Simulation summary

formula; space group; case; functional; remark; result
AlAsO4; #82; -; DFT-LDA; -; theoretical band gap 4.34 eV
PbGeO2; #129; -; rVV10; -; formation energy -1.19 eV/atom
Mg3Al2O6; #160; -; DFT (PBEsol); -; "lattice constant a 3.148 Å; lattice constant c 40.42 Å; density 3.202 g/cm³; mean distance to the nearest neighbour 1.920 Å; shortest distance from O to its first shell of neighbours 1.817 Å; longest distance from O to its first shell of neighbours 2.034 Å"
KScHf2O6; I-42m; on the lattice of KScTi2O6; DFT (PBE); -; theoretical smallest direct gap 3.521 eV
Au3Cu2Ag3; #115; biaxially strained by +3% in the (001) plane, cell otherwise fixed; DFT (PBE); doubtful: the k-mesh, or the interpolation on it, may be too coarse; density of states within about 0.2 eV of the Fermi level 0.319 states/eV per atom
NbSSe; #156; biaxially strained by +2.4% in the (0001) plane, cell otherwise fixed; DFT (PBEsol); doubtful; density of states within about 0.4 eV of the Fermi level 0.720 states/eV per atom
Ga2AlSb3; #44; pressurized to 6 GPa; PET-MAD-S 1.6+D3(BJ) (machine-learned potential); without LO-TO splitting; highest zone-center phonon frequency 360 cm-1
HfSn3S2Se6; #156; (0001)-plane biaxial strain: +1.6%; GW (G0W0 from PBEsol); -; theoretical band gap 1.07 eV
PtPdNi2Ge4; Pm; -3.6% uniaxial strain along [010]; DFT (PBEsol); -; "density of states within about 0.2 eV of the Fermi level 0.330 states/eV per atom; uniaxial stress, positive in tension -2.771 GPa"
Nb3WS4Se4; -; nanosheet; GFN1-xTB (tight binding); -; density of states within about 0.2 eV of the Fermi level 0.837 states/eV per atom
MgAl2; #227; biaxially strained by +1.5% in the (001) plane, cell otherwise fixed; DFT (PBEsol); -; lowest optical phonon at the zone centre (negative if imaginary) 109.0 cm⁻¹
Ba2ZrTiO6; #123; +0.8% [001] uniaxial strain; DFT (PBE); -; "lattice constant a 5.812 Å; lattice constant c 4.188 Å; density 5.984 g/cm³; mean distance to the nearest neighbour 2.205 Å; shortest distance from Ba to its first shell of neighbours 2.906 Å; longest distance from Ba to its first shell of neighbours 2.934 Å"